Calculated properties

We ran one-shot HSE06 on r²SCAN+rVV10 orbitals and geometries on a free-standing Hf0.5Zr0.5O2 slab (parent phase: tetragonal P42/nmc, orientation: (101), cation layers: 5) (indexed on a 3.6 × 3.6 × 5.2 Å cell, Hf and Zr in alternate planes, with 4 × (O added as a peroxide) on each face per 45 Å² cell) (remark: not checked against measurements; it may have no barrier to the lower form; only metastable) and found that its γ_surf (mean of both faces, relative to the crystal and free O2 at 0 K) is 2.17 J/m^2, its excess energy over the bulk monoclinic (P21/c) polymorph and free O2 molecules at 0 K is 735.0 meV per cation, its E_ads per O bound as peroxide (vs. bare film + O2, negative if favorable) is 0.693 eV and its change in ionization potential relative to the bare film (from the bulk VBM, averaged over both surfaces) is 0.41 eV. When an isolated slab with 8 metal-atom layers built from bulk ferroelectric Pca21 HfO2 in the (011) orientation (polar axis c, with 1 × (F⁻ added on the positive face and H⁺ added on the negative face) per 37 Å² cell) is calculated with HSE06 on r²SCAN+rVV10 geometries (remark: not checked against measurements), the γ_surf (mean of both faces, relative to the crystal and free HF at 0 K) is 1.00 J/m^2, the excess energy over the bulk monoclinic (P21/c) polymorph and free HF molecules at 0 K is 362.5 meV per cation and the energy of the parent bulk crystal relative to the bulk monoclinic (P21/c) phase is 72.4 meV per cation. We ran r²SCAN on r²SCAN+rVV10 geometries on a free-standing ZrO2 slab (parent phase: tetragonal P42/nmc, orientation: (110), cation layers: 6) (indexed on a 3.6 × 3.6 × 5.2 Å cell, with 1 × (O replaced by 2 Cl) on each face per 26 Å² cell) (remark: not checked against measurements; it may have no barrier to the lower form; only metastable) and found that its γ_surf (mean of both faces, relative to the crystal and free HCl and H2O at 0 K) is 1.12 J/m^2, its total energy referenced to the monoclinic (P21/c) bulk crystal and isolated HCl and H2O at T = 0 K is 387.8 meV per cation, its E(products) − E(reactants) per O replaced by 2 Cl when the clean slab reacts with HCl and liberates H2O is -1.246 eV and its absolute difference in E_vac between the top and bottom surfaces is 0.03 eV. We ran HSE06 on r²SCAN+rVV10 geometries on an unsupported (100) thin film of brookite-phase TiO2 with 6 cation layers (indexed on a 9.2 × 5.4 × 5.1 Å cell, in-plane lattice relaxed, with areas as cut, bare) (remark: not checked against measurements) and found that its γ_surf (mean of both faces) is 0.92 J/m^2 and its absolute difference in E_vac between the top and bottom surfaces is 0.00 eV.